DFT results

With r²SCAN, we obtain for the point defect Bᵢ in cubic Mo (Im3̄m) (B at its preferred site, with 6 Mo in its coordination shell) a minimum B-Mo distance of 1.99 angstrom and a distance from B to the nearest ideal Mo lattice site of 1.58 angstrom.